Relaxed structures from a DFT study of Cu on Ga's site at the P core of the Lomer edge dislocation in GaP (F-43m)

They can include metastable forms and reference structures, such as a clean host or a free molecule. Learned potentials proposed many of the starting structures, and made any amorphous part.

The defect in the dipole's cell (CuGa279P280, charge -2), relaxed in r2SCAN:
560
Lattice="19.1433 -19.3605 -1.9294 19.1434 19.3605 1.9258 0 0 15.4207" pbc="T T T"
Ga 19.158 -17.3 -0.009
P 17.362 -15.86 -0.002
P 21.183 -15.918 -0.002
Ga 19.66 -11.772 -0.002
Ga 23.497 -11.804 -0.002
Ga 15.907 -11.68 -0.003
Ga 12.147 -11.517 -0.004
P 25.496 -10.457 -0.003
P 21.597 -10.386 -0.002
P 10.209 -10.257 -0.001
P 14.077 -10.264 -0.001
P 17.82 -10.339 -0.001
Ga 8.293 -6.416 -0.001
Ga 12.12 -6.416 -0.002
Ga 15.875 -6.312 -0.002
Ga 19.601 -6.221 -0.002
Ga 23.469 -6.201 -0.003
Ga 27.414 -6.108 -0.003
Ga 31.324 -6.116 -0.003
P 10.207 -5.162 -0.001
P 6.457 -5.025 0
P 13.956 -5.025 -0.002
P 17.661 -4.842 -0.002
P 21.477 -4.828 -0.002
P 25.372 -4.767 -0.003
P 33.337 -4.766 -0.004
P 29.371 -4.644 -0.004
Ga 8.995 -1.19 -0.001
Ga 11.417 -1.191 -0.001
Ga 5.318 -0.79 0
Ga 15.091 -0.791 -0.002
Ga 1.456 -0.709 0
Ga 18.95 -0.714 -0.002
Ga 22.844 -0.666 -0.002
Ga 26.828 -0.554 -0.004
Cu 31.963 -0.57 -0.003
Ga 35.811 -0.638 -0.004
P 31.552 -1.88 1.846
Ga 30.993 2.523 1.844
P 18.774 -18.648 1.921
Ga 21.394 -14.554 1.925
Ga 17.583 -14.512 1.922
P 23.407 -13.202 1.925
P 19.544 -13.137 1.927
P 15.83 -13.002 1.924
Ga 10.208 -8.968 1.926
Ga 14.069 -8.972 1.925
Ga 17.826 -9 1.926
Ga 21.606 -8.996 1.925
Ga 25.496 -9.021 1.924
P 8.273 -7.706 1.927
P 12.142 -7.706 1.926
P 15.948 -7.627 1.926
P 19.693 -7.592 1.926
P 23.538 -7.611 1.924
P 27.425 -7.562 1.922
Ga 10.206 -3.883 1.926
Ga 6.572 -3.715 1.927
Ga 13.839 -3.716 1.926
Ga 17.47 -3.483 1.925
Ga 21.299 -3.45 1.925
Ga 25.26 -3.358 1.921
Ga 33.408 -3.345 1.924
Ga 29.474 -3.195 1.934
P 8.449 -2.43 1.926
P 11.963 -2.43 1.927
P 4.912 -2.13 1.927
P 15.498 -2.129 1.925
P 19.289 -2.066 1.925
P 23.156 -2.034 1.923
P 35.53 -2.035 1.916
P 27.185 -1.929 1.918
Ga 7.856 1.831 1.927
Ga 12.554 1.831 1.926
Ga 3.88 2.014 1.927
Ga 16.53 2.012 1.926
Ga 20.393 2.059 1.925
Ga 24.182 2.118 1.92
Ga 34.53 2.094 1.866
Ga 27.704 2.576 1.912
P 10.208 2.982 1.927
P 5.99 3.33 1.927
P 14.425 3.327 1.926
P 18.374 3.439 1.926
P 22.194 3.493 1.926
P 32.935 3.747 1.92
P 25.759 3.776 1.928
P 29.366 4.111 1.925
Ga 8.272 7.416 1.927
Ga 12.147 7.416 1.926
Ga 16.063 7.555 1.926
Ga 19.9 7.589 1.926
Ga 23.649 7.689 1.925
Ga 27.413 7.848 1.925
P 10.209 8.879 1.926
P 14.066 8.901 1.926
P 17.963 8.97 1.926
P 21.736 9.024 1.926
P 25.481 9.098 1.926
Ga 19.952 13.143 1.926
Ga 23.681 13.052 1.925
Ga 16.087 13.163 1.926
P 18.079 14.533 1.926
P 21.894 14.519 1.926
Ga 19.155 -17.307 3.849
P 25.367 -4.769 3.848
P 33.342 -4.782 3.849
P 29.356 -4.667 3.848
Ga 22.844 -0.67 3.849
Ga 35.837 -0.673 3.837
Ga 26.808 -0.58 3.837
Ga 31.885 -0.63 3.802
P 24.665 0.786 3.85
P 34.023 0.785 3.83
P 28.24 1.297 3.846
P 30.48 1.288 3.835
Ga 33.036 5.07 3.837
Ga 29.355 5.355 3.845
P 17.354 -15.871 3.85
P 21.177 -15.921 3.852
Ga 19.658 -11.773 3.854
Ga 23.496 -11.806 3.852
Ga 15.906 -11.68 3.851
Ga 12.148 -11.515 3.852
P 25.494 -10.458 3.851
P 21.596 -10.387 3.853
P 10.209 -10.257 3.855
P 14.078 -10.263 3.854
P 17.819 -10.34 3.853
Ga 8.293 -6.415 3.855
Ga 12.12 -6.416 3.854
Ga 15.874 -6.311 3.853
Ga 19.599 -6.222 3.853
Ga 23.465 -6.203 3.851
Ga 27.398 -6.124 3.853
Ga 31.323 -6.129 3.857
P 10.207 -5.162 3.854
P 6.457 -5.024 3.855
P 13.956 -5.025 3.854
P 17.66 -4.841 3.853
P 21.475 -4.828 3.852
Ga 8.993 -1.19 3.854
Ga 11.416 -1.19 3.854
Ga 5.314 -0.79 3.854
Ga 15.091 -0.791 3.853
Ga 1.45 -0.714 3.851
Ga 18.952 -0.715 3.852
P 7.422 0.513 3.854
P 12.988 0.513 3.853
P 3.511 0.665 3.854
P 16.897 0.665 3.853
P 20.775 0.712 3.852
Ga 10.208 4.45 3.854
Ga 6.151 4.714 3.854
Ga 14.263 4.713 3.854
Ga 18.162 4.807 3.853
Ga 21.977 4.852 3.853
Ga 25.66 5.092 3.852
P 8.248 5.967 3.854
P 12.168 5.966 3.854
P 16.152 6.156 3.854
P 20.015 6.22 3.853
P 23.722 6.367 3.855
P 27.422 6.569 3.853
P 31.286 6.567 3.852
Ga 10.213 10.33 3.854
Ga 14.071 10.337 3.854
Ga 17.953 10.363 3.853
Ga 21.73 10.365 3.853
Ga 25.488 10.391 3.853
P 16.024 11.746 3.853
P 23.609 11.735 3.853
P 12.142 11.793 3.853
P 19.864 11.769 3.853
Ga 18.242 15.919 3.85
Ga 22.08 15.88 3.853
P 20.261 17.294 3.851
P 18.774 -18.649 5.781
Ga 21.391 -14.556 5.78
Ga 17.576 -14.519 5.781
P 23.404 -13.204 5.779
P 19.539 -13.142 5.781
P 15.833 -12.999 5.781
Ga 10.208 -8.967 5.782
Ga 14.069 -8.971 5.781
Ga 17.824 -9.001 5.781
Ga 21.605 -8.997 5.78
Ga 25.49 -9.027 5.78
P 8.273 -7.705 5.782
P 12.142 -7.705 5.781
P 15.948 -7.626 5.781
P 19.691 -7.593 5.78
P 23.536 -7.612 5.779
P 27.419 -7.571 5.778
Ga 10.205 -3.882 5.782
Ga 6.571 -3.715 5.782
Ga 13.838 -3.716 5.781
Ga 17.469 -3.483 5.78
Ga 21.295 -3.452 5.78
Ga 25.243 -3.372 5.777
Ga 33.458 -3.383 5.774
Ga 29.374 -3.24 5.776
P 8.449 -2.43 5.782
P 11.962 -2.43 5.782
P 4.911 -2.13 5.782
P 15.498 -2.129 5.781
P 19.289 -2.066 5.78
P 23.153 -2.034 5.779
P 35.541 -2.036 5.775
P 27.166 -1.93 5.776
P 31.539 -1.933 5.781
Ga 7.853 1.83 5.782
Ga 12.555 1.831 5.781
Ga 3.876 2.011 5.781
Ga 16.532 2.011 5.78
Ga 20.395 2.057 5.78
Ga 24.183 2.114 5.777
Ga 34.513 2.098 5.759
Ga 27.709 2.568 5.772
Ga 31.001 2.557 5.762
P 10.207 2.981 5.781
P 5.986 3.328 5.781
P 14.426 3.327 5.781
P 18.376 3.438 5.781
P 22.197 3.491 5.78
P 25.764 3.769 5.779
P 32.941 3.765 5.777
P 29.357 4.116 5.778
Ga 8.271 7.414 5.782
Ga 12.147 7.414 5.781
Ga 16.064 7.553 5.781
Ga 19.901 7.588 5.781
Ga 23.649 7.69 5.782
Ga 27.414 7.849 5.78
P 10.208 8.877 5.781
P 14.067 8.898 5.781
P 17.964 8.969 5.781
P 21.737 9.024 5.781
P 25.482 9.098 5.781
Ga 19.954 13.142 5.78
Ga 23.681 13.052 5.78
Ga 16.095 13.151 5.784
P 18.079 14.532 5.778
P 21.894 14.519 5.78
Ga 19.155 -17.307 7.713
P 17.354 -15.871 7.712
P 21.177 -15.921 7.709
Ga 19.657 -11.774 7.707
Ga 23.494 -11.807 7.707
Ga 15.905 -11.68 7.712
Ga 12.148 -11.515 7.711
P 25.492 -10.461 7.707
P 21.595 -10.388 7.707
P 10.209 -10.257 7.709
P 14.078 -10.263 7.709
P 17.818 -10.34 7.709
Ga 8.293 -6.415 7.71
Ga 12.12 -6.416 7.709
Ga 15.874 -6.311 7.709
Ga 19.598 -6.222 7.708
Ga 23.461 -6.207 7.707
Ga 27.388 -6.133 7.707
Ga 31.322 -6.136 7.707
P 10.206 -5.162 7.709
P 6.457 -5.024 7.71
P 13.956 -5.025 7.709
P 17.66 -4.841 7.708
P 21.474 -4.828 7.708
P 25.364 -4.772 7.707
P 33.341 -4.779 7.707
P 29.352 -4.67 7.706
Ga 8.993 -1.19 7.709
Ga 11.416 -1.19 7.709
Ga 5.314 -0.791 7.71
Ga 15.092 -0.791 7.708
Ga 1.452 -0.716 7.71
Ga 18.952 -0.715 7.708
Ga 22.843 -0.672 7.708
Ga 35.848 -0.679 7.707
Ga 26.801 -0.583 7.707
Ga 31.906 -0.592 7.707
P 7.421 0.513 7.71
P 12.988 0.513 7.709
P 3.51 0.665 7.71
P 16.897 0.665 7.708
P 20.776 0.712 7.708
P 24.664 0.784 7.708
P 34.032 0.784 7.707
P 28.235 1.295 7.707
P 30.475 1.294 7.708
Ga 10.207 4.449 7.709
Ga 6.148 4.712 7.709
Ga 14.264 4.711 7.709
Ga 18.164 4.805 7.708
Ga 21.979 4.85 7.708
Ga 25.664 5.087 7.708
Ga 33.04 5.078 7.708
Ga 29.356 5.356 7.708
P 8.246 5.965 7.708
P 12.168 5.964 7.708
P 16.153 6.154 7.708
P 20.017 6.218 7.708
P 23.725 6.364 7.708
P 27.423 6.568 7.708
P 31.286 6.568 7.707
Ga 10.21 10.322 7.71
Ga 14.073 10.33 7.71
Ga 17.956 10.358 7.71
Ga 21.73 10.366 7.708
Ga 25.488 10.392 7.708
P 16.027 11.739 7.71
P 23.609 11.735 7.708
P 12.141 11.784 7.71
P 19.864 11.769 7.708
Ga 18.253 15.908 7.706
Ga 22.081 15.878 7.708
P 20.262 17.294 7.707
P 18.773 -18.648 9.641
Ga 21.394 -14.554 9.637
Ga 17.582 -14.512 9.64
P 23.406 -13.202 9.635
P 19.543 -13.137 9.635
P 15.83 -13.002 9.638
Ga 10.208 -8.968 9.638
Ga 14.069 -8.972 9.637
Ga 17.825 -9.001 9.637
Ga 21.605 -8.997 9.635
Ga 25.491 -9.027 9.634
P 8.273 -7.706 9.637
P 12.142 -7.706 9.637
P 15.948 -7.627 9.636
P 19.692 -7.592 9.636
P 23.536 -7.612 9.636
P 27.419 -7.571 9.635
Ga 10.205 -3.882 9.637
Ga 6.571 -3.715 9.638
Ga 13.838 -3.716 9.636
Ga 17.469 -3.483 9.636
Ga 21.296 -3.452 9.636
Ga 25.243 -3.372 9.637
Ga 33.459 -3.383 9.64
Ga 29.374 -3.24 9.637
P 8.449 -2.43 9.637
P 11.962 -2.43 9.637
P 4.911 -2.13 9.638
P 15.498 -2.129 9.636
P 19.289 -2.066 9.636
P 23.153 -2.034 9.637
P 35.541 -2.036 9.639
P 27.166 -1.93 9.638
P 31.54 -1.933 9.634
Ga 7.853 1.83 9.637
Ga 12.555 1.831 9.637
Ga 3.876 2.011 9.639
Ga 16.532 2.011 9.636
Ga 20.395 2.057 9.637
Ga 24.183 2.114 9.639
Ga 27.709 2.567 9.643
P 10.206 2.981 9.637
P 5.985 3.328 9.637
P 14.426 3.327 9.637
P 18.376 3.438 9.636
P 22.197 3.491 9.636
P 25.764 3.769 9.636
P 32.941 3.765 9.638
P 29.357 4.116 9.637
Ga 8.269 7.412 9.636
Ga 12.147 7.411 9.636
Ga 16.065 7.551 9.636
Ga 19.903 7.586 9.636
Ga 23.649 7.69 9.635
Ga 27.414 7.848 9.636
P 10.207 8.873 9.636
P 14.067 8.895 9.636
P 17.966 8.965 9.636
P 21.737 9.024 9.635
P 25.482 9.098 9.635
Ga 16.099 13.147 9.636
Ga 19.955 13.14 9.636
Ga 23.681 13.052 9.636
P 18.08 14.532 9.636
P 21.894 14.519 9.636
Ga 34.512 2.098 9.656
Ga 31.001 2.557 9.654
Ga 19.158 -17.299 11.571
P 17.361 -15.861 11.564
P 21.183 -15.918 11.564
Ga 19.659 -11.772 11.563
Ga 23.497 -11.805 11.563
Ga 15.907 -11.68 11.566
Ga 12.147 -11.517 11.567
P 25.495 -10.458 11.564
P 21.597 -10.386 11.563
P 10.209 -10.257 11.565
P 14.077 -10.264 11.564
P 17.819 -10.339 11.564
Ga 8.293 -6.416 11.565
Ga 12.12 -6.416 11.564
Ga 15.874 -6.312 11.564
Ga 19.599 -6.222 11.564
Ga 23.465 -6.204 11.564
Ga 27.397 -6.125 11.561
Ga 31.323 -6.129 11.557
P 10.206 -5.162 11.565
P 6.457 -5.025 11.565
P 13.956 -5.025 11.564
P 17.66 -4.842 11.564
P 21.475 -4.828 11.564
P 25.367 -4.769 11.566
P 33.342 -4.782 11.565
P 29.356 -4.668 11.565
Ga 8.993 -1.19 11.565
Ga 11.416 -1.19 11.565
Ga 5.314 -0.79 11.566
Ga 15.091 -0.791 11.564
Ga 1.45 -0.713 11.569
Ga 18.952 -0.715 11.564
Ga 22.844 -0.67 11.566
Ga 35.836 -0.672 11.577
Ga 26.807 -0.58 11.577
Ga 31.884 -0.632 11.614
P 7.422 0.513 11.565
P 12.988 0.513 11.564
P 3.511 0.666 11.567
P 16.897 0.665 11.564
P 20.775 0.712 11.564
P 24.664 0.786 11.566
P 34.021 0.785 11.584
P 28.24 1.297 11.569
P 30.48 1.287 11.58
Ga 10.207 4.449 11.564
Ga 6.15 4.713 11.565
Ga 14.264 4.711 11.564
Ga 18.163 4.806 11.564
Ga 21.977 4.851 11.564
Ga 25.661 5.091 11.563
Ga 33.036 5.07 11.578
Ga 29.355 5.355 11.57
P 8.247 5.966 11.565
P 12.168 5.965 11.565
P 16.152 6.154 11.565
P 20.016 6.219 11.564
P 23.722 6.367 11.561
P 27.422 6.569 11.562
P 31.286 6.567 11.563
Ga 10.21 10.322 11.563
Ga 14.073 10.33 11.563
Ga 17.956 10.358 11.563
Ga 21.731 10.364 11.563
Ga 25.488 10.391 11.563
P 16.027 11.739 11.563
P 23.609 11.735 11.563
P 12.141 11.784 11.563
P 19.864 11.768 11.564
Ga 18.253 15.908 11.567
Ga 22.081 15.878 11.565
P 20.262 17.294 11.565
P 18.783 -18.647 13.491
Ga 21.396 -14.552 13.491
Ga 17.586 -14.51 13.491
P 23.409 -13.201 13.491
P 19.546 -13.135 13.491
P 15.831 -13.002 13.492
Ga 10.207 -8.968 13.492
Ga 14.069 -8.973 13.492
Ga 17.826 -9 13.492
Ga 21.607 -8.996 13.491
Ga 25.496 -9.021 13.491
P 8.272 -7.706 13.493
P 12.142 -7.706 13.492
P 15.948 -7.627 13.492
P 19.693 -7.592 13.491
P 23.538 -7.611 13.491
P 27.425 -7.562 13.493
Ga 10.206 -3.883 13.492
Ga 6.572 -3.715 13.493
Ga 13.839 -3.716 13.491
Ga 17.47 -3.483 13.491
Ga 21.299 -3.45 13.491
Ga 25.26 -3.358 13.493
Ga 33.408 -3.344 13.487
Ga 29.474 -3.196 13.478
P 8.449 -2.43 13.492
P 11.963 -2.43 13.492
P 4.912 -2.13 13.493
P 15.498 -2.129 13.491
P 19.289 -2.066 13.492
P 23.156 -2.034 13.492
P 35.53 -2.036 13.498
P 27.185 -1.929 13.495
Ga 7.856 1.831 13.492
Ga 12.555 1.831 13.492
Ga 3.88 2.014 13.494
Ga 16.53 2.012 13.492
Ga 20.393 2.059 13.492
Ga 24.182 2.119 13.496
Ga 34.528 2.092 13.549
Ga 27.705 2.575 13.503
P 10.208 2.982 13.492
P 5.989 3.33 13.492
P 14.425 3.327 13.492
P 18.374 3.439 13.492
P 22.194 3.493 13.491
P 32.934 3.747 13.495
P 25.76 3.775 13.488
P 29.366 4.111 13.49
Ga 8.271 7.415 13.492
Ga 12.147 7.414 13.492
Ga 16.064 7.553 13.492
Ga 19.9 7.588 13.492
Ga 23.649 7.689 13.491
Ga 27.414 7.848 13.491
P 10.209 8.877 13.493
P 14.067 8.898 13.492
P 17.964 8.969 13.492
P 21.737 9.024 13.491
P 25.482 9.098 13.491
Ga 19.954 13.141 13.492
Ga 23.681 13.051 13.491
Ga 16.095 13.151 13.489
P 18.08 14.532 13.494
P 21.895 14.519 13.492
P 31.552 -1.881 13.57
Ga 30.991 2.523 13.571
P 7.425 0.513 15.42
P 12.988 0.513 15.419
P 3.518 0.666 15.421
P 16.895 0.665 15.419
P 20.772 0.712 15.419
P 24.662 0.787 15.418
P 33.981 0.766 15.419
P 30.495 1.166 15.418
P 28.255 1.315 15.418
Ga 10.208 4.45 15.42
Ga 6.152 4.714 15.42
Ga 14.263 4.713 15.419
Ga 18.162 4.807 15.419
Ga 21.976 4.852 15.419
Ga 25.661 5.091 15.418
Ga 33.039 5.067 15.417
Ga 29.351 5.35 15.418
P 8.249 5.968 15.42
P 12.168 5.967 15.42
P 16.152 6.156 15.42
P 20.015 6.22 15.419
P 23.722 6.366 15.418
P 27.421 6.569 15.418
P 31.285 6.563 15.418
Ga 10.213 10.329 15.419
Ga 14.071 10.337 15.419
Ga 17.953 10.363 15.42
Ga 21.73 10.365 15.419
Ga 25.488 10.391 15.419
P 16.024 11.746 15.421
P 23.609 11.735 15.418
P 12.142 11.793 15.419
P 19.863 11.769 15.419
Ga 18.242 15.918 15.422
Ga 22.08 15.879 15.42
P 20.262 17.294 15.421
